zincite (ZnO), C(O) center, charge +1, spin 3/2, about C3v symmetry, nucleus: Zn with 3 O at 1.93 to 1.94 Å and 1 C at 2.14 Å, 2.14 Å from the atom with the most spin, mean of 3 alike / PBEsol on HSE06 geometries (remark: this charge is never the stable one; the isotropic part lacks core polarization) / isotropic part of the zinc-67 hyperfine coupling 3.62 MHz / b(⁶⁷Zn) (hyperfine convention A∥ = a + 2b) 4.44 MHz